| compound | symmetry | system | theory | remark | highest phonon wavenumber at q = 0 (without LO–TO splitting) [1/cm] |
|---|---|---|---|---|---|
| Pb3CdS2Se2 | R3m | -4.5% uniaxial strain along [11-20], other dimensions held | HSE06 | without LO-TO splitting | 253 |
| Ta4W5 | P-3m1 | - | PET-OMat-S (machine-learned potential) | without LO-TO splitting | 189 |